Simulation summary

- tetragonal SiZr2 [I4/mcm]: HSE06 DOS within ~0.4 eV of EF 0.392 states/eV per atom